{"formula": "TiMoGe4", "case": "thin film exposing the (110) face, thickness: approx. 8 Å, indexing: ordered cell, substitution: Si for outermost Ge", "xc": "DFT-LDA", "computed band gap [eV]": 0.00}
{"formula": "Ca4Cu3AgTe4F4", "sg": "No. 121", "xc": "PET-MAD-S 1.6+D3(BJ) (machine-learned potential)", "bulk modulus [GPa]": 62}
{"formula": "Mn2CoO6", "sg": "C2/m", "case": "sheet, 2 layers", "xc": "rVV10", "remark": "not the ground state", "cleavage energy [J/m²]": 0.45}
{"formula": "In5Ga2AsSb6", "sg": "No. 8", "case": "Pb-for-Ga substitution (PbGa) (next to 1 As and 3 Sb), 1-in-6 replacement", "xc": "vdW-DF2", "remark": "doubtful: it includes the strain energy of another functional's geometry", "substitution energy [eV]": 0.47}
{"formula": "V2P (divanadium phosphide)", "sg": "No. 62", "case": "Hf-for-vanadium substitution (Hf(V)) (13-fold site), 1-in-16 replacement", "xc": "GGA-PBEsol", "density of states within about 0.4 eV of the Fermi level [states/eV per atom]": 0.786}
{"formula": "Ti3W5", "sg": "No. 12", "case": "neutral W antisite on the Ti site (WTi) (next to 8 Ti and 6 W), 24-atom supercell, W-rich conditions", "xc": "r2SCAN+SOC", "formation energy [eV]": -0.22}
{"formula": "Nb4Pt5Sn5", "sg": "No. 1", "case": "Zn-for-Pt substitution (ZnPt) (7-fold site), 1-in-10 replacement", "xc": "r²SCAN", "net spin moment of the cell [μB]": 2, "largest spin moment on one atom [μB]": 0.568}
{"formula": "Ti4GaC2Se", "sg": "P-6m2", "case": "Zr substituting for Ti (site 2 of 2), 1 in 16", "xc": "GGA-PBEsol", "density of states within about 0.4 eV of the Fermi level [states/eV per atom]": 0.335}
{"formula": "Pt2Cu", "case": "(0001) film, about 13 Å thick, with Au for the outermost Pt", "xc": "HSE", "density of states within about 0.2 eV of the Fermi level [states/eV per atom]": 0.309}
{"formula": "Nb2Mn3Ge", "sg": "No. 194", "xc": "PET-OMat-S (machine-learned potential)", "elastic constant C44 [GPa]": 74.36, "Poisson's ratio (Hill average)": 0.284, "longitudinal speed of sound in a polycrystal [km/s]": 5.370, "transverse speed of sound in a polycrystal [km/s]": 2.950, "elastic Debye temperature [K]": 407.9}
{"formula": "LaCuIn2", "case": "thin film exposing the (001) face, slab thickness of about 11 Å, surface indexed in the ordered cell", "xc": "GGA-PBEsol", "work function [eV]": 4.01}
{"formula": "BeCd2SeTe2", "sg": "No. 44", "case": "(010) facet, 8.5 Å thick film", "xc": "HSEsol", "computed band gap [eV]": 1.96}
{"formula": "LaAuS2", "sg": "No. 51", "case": "(001) facet, 11.5 Å thick film", "xc": "HISS", "remark": "doubtful: it includes the strain energy of another functional's geometry", "surface energy [J/m²]": 0.30}
{"formula": "MoSn2O6", "sg": "No. 136", "case": "(001) facet, 4.9 Å thick film", "xc": "r²SCAN", "surface energy [J/m²]": 1.60}
{"formula": "Sr5Ca", "sg": "No. 59", "case": "(010) facet, 12.5 Å thick film", "xc": "r²SCAN", "surface energy [J/m²]": 0.47}
{"formula": "Mg2ZrTi", "sg": "P4mm", "xc": "r²SCAN", "density of states within about 0.2 eV of the Fermi level [states/eV per atom]": 0.564, "mean Fermi velocity [10⁵ m/s]": 3.443}
{"formula": "cubic perovskite BaNbO3", "sg": "No. 221", "case": "Ge-for-Nb substitution (GeNb), x_Ge = 12.5%", "xc": "HSE", "density of states within about 0.4 eV of the Fermi level [states/eV per atom]": 0.218}
{"formula": "CaAl2O4 (monocalcium aluminate)", "sg": "No. 11", "case": "Re-for-Al substitution (ReAl) (site 1 of 2), 1-in-8 replacement", "xc": "HSE", "computed widest gap near the Fermi level [eV]": 2.529, "computed gap between filled and empty levels [eV]": 2.306, "net spin moment of the cell [μB]": 2, "largest spin moment on one atom [μB]": 1.762}
{"formula": "YAlGeO5", "sg": "No. 55", "xc": "HSE", "computed widest gap near the Fermi level [eV]": 5.946, "computed gap between filled and empty levels [eV]": 5.946}
{"formula": "GeAs2Te4", "sg": "R-3m", "case": "Au substituting for As, 1 in 8", "xc": "rev-vdW-DF2", "lattice constant a [Å]": 4.118, "lattice constant c [Å]": 38.93, "mean distance from the doped site to its 6 nearest neighbours [Å]": 2.913, "change in volume per atom [%]": -2.051}
{"formula": "Zr3IrGa5", "sg": "No. 157", "case": "Al-for-Ga substitution (AlGa) (12-fold site), 1-in-15 replacement", "xc": "HSE", "substitution energy [eV]": -0.30}
{"formula": "Ti5Cu", "sg": "No. 65", "case": "(100) facet, 4.0 Å thick film", "xc": "HSE12", "computed band gap [eV]": 0.00}
{"formula": "LaAu5Ga2Sn", "sg": "P4/mmm", "case": "Zn substituting for Ga, 1 in 8", "xc": "r²SCAN", "density of states within about 0.4 eV of the Fermi level [states/eV per atom]": 0.386}
{"formula": "Pu3Al", "sg": "No. 99", "xc": "PBEsol+SOC", "density of states within about 0.4 eV of the Fermi level [states/eV per atom]": 2.361, "largest spin moment on one atom [μB]": 3.225, "largest orbital moment on one atom, in size [μB]": 1.471}
{"formula": "BaSnNb2O8", "sg": "No. 12", "case": "(100) facet, 13.5 Å thick film", "xc": "MACE-MPA-0 (machine-learned potential)", "surface energy [J/m²]": 1.33}
{"formula": "UAsTe", "sg": "P4/nmm", "case": "(100) surface, 8.1 Å film", "xc": "DFT-LDA", "surface energy [J/m²]": 1.11}
{"formula": "CaSnSeO6", "sg": "No. 149", "xc": "GGA-PBEsol", "hole mass (harmonic mean over directions) [m_e]": 3.744}
{"formula": "Ag2CdGeS4", "sg": "Pmn21", "case": "Pb substituting for Ge, 1 in 4", "xc": "HSE", "lattice constant a [Å]": 7.927, "lattice constant b [Å]": 7.176, "lattice constant c [Å]": 6.704, "mean distance from the doped site to its 4 nearest neighbours [Å]": 2.493, "change in volume per atom [%]": 2.390}
{"formula": "Li2AgAsSe2S2", "sg": "No. 42", "xc": "vdW-DF-C09", "formation energy [eV per atom]": -0.54}
{"formula": "Sc2NbSi2", "sg": "No. 127", "case": "Zr-for-Nb substitution (ZrNb), 1-in-6 replacement", "xc": "HSE", "density of states within about 0.4 eV of the Fermi level [states/eV per atom]": 0.576}
{"formula": "YIn3Te4", "sg": "No. 166", "case": "neutral In vacancy (VIn) (site 2 of 2), 32-site supercell, all Δμ = 0 relative to the elemental phases", "xc": "GGA-PBEsol", "formation energy [eV]": 0.19}
{"formula": "Ti6Ir5", "sg": "No. 65", "case": "(010) facet, 6.3 Å thick film", "xc": "GGA-PBEsol", "density of states within about 0.2 eV of the Fermi level [states/eV per atom]": 0.734}